DFT results

We ran DFT-LDA on calcium bismuth sulfide (CaBi<sub>2</sub>S<sub>4</sub>) in R-3m, No. 166 and found that its mean electron effective mass is 0.25 electron masses.
We ran r2SCAN+rVV10 on SnMoS4 in R3m (remark: doubtful: the gap is so narrow that the bands may be inverted) and found that its mean electron effective mass is 0.55 electron masses.
We ran SG4 on Sr4SnGeO8 in C2/m and found that its mean electron effective mass is 0.37 electron masses.
When cesium tin hydride (Cs<sub>2</sub>SnH<sub>6</sub>) in P-3m1, No. 164 is calculated with hybrid DFT (HSE06), the mean electron effective mass is 0.39 electron masses.
We ran DFT (r2SCAN) on CuCdGaS3 in Cm and found that its mean electron effective mass is 0.14 electron masses.
When Sr3Ti2HfO9 in P-3m1 is calculated with DFT (r2SCAN), the mean electron effective mass is 0.66 electron masses.
We ran HISS on gold copper indium telluride (AuCuIn<sub>2</sub>Te<sub>4</sub>) in I-42m, No. 121 and found that its mean electron effective mass is 0.07 electron masses.
We ran PBEsol+D3(BJ) on Sr<sub>2</sub>La<sub>2</sub>Ag<sub>2</sub>SeS<sub>5</sub> in Cm, No. 8 and found that its mean electron effective mass is 0.44 electron masses.
When CsHSe<sub>3</sub> in P2<sub>1</sub>, No. 4 is calculated with DFT (PBEsol), the mean electron effective mass is 0.70 electron masses.
When scandium indium aluminum oxide (ScInAl<sub>2</sub>O<sub>6</sub>) in P-3m1, No. 164 is calculated with r2SCAN+rVV10, the mean electron effective mass is 0.46 electron masses.
When Sr4ZnCuO6 in C2/m is calculated with DFT (PBEsol) (remark: doubtful), the mean electron effective mass is 1.96 electron masses.
When Cs<sub>2</sub>H<sub>2</sub>FBr<sub>3</sub> in Fmm2, No. 42 is calculated with DFT-LDA, the mean electron effective mass is 0.38 electron masses.